Simulation summary

Compound, Symmetry, Case, Method, E_surf [J m⁻²]
(010) monoclinic lanthanum pentaphosphide surface, "P21/m, #11", 2 P termination above P, r2SCAN, 0.9
(20-1) monoclinic Ba3Ge2N2 surface, "P21/m, #11", Ba termination above Ba and BaGeN, r2SCAN+rVV10, 0.7
(001) orthorhombic CrVB3 surface, "Cmcm, #63", CrVB3 termination above CrVB3, r2SCAN, 3.5
(310) tetragonal Mo5W4 surface, "I4/mmm, #139", W2Mo termination above 3 Mo, r2SCAN, 3.7
PdAsSe, P213, "(100) surface, ending in AsSe over Pd", r2SCAN, 0.5
La3Te4, I-43d, "(110) surface, ending in half a plane of Te over La", r2SCAN+rVV10, 0.8
(011) orthorhombic Sc3Sb2Te surface, "Immm, #71", a half layer of Te termination above Sc, r2SCAN+rVV10, 1.0
Sc6GeTe3Se2, C2/m, "(131) surface, ending in Sc over Sc4GeTe3Se2", r2SCAN, 0.5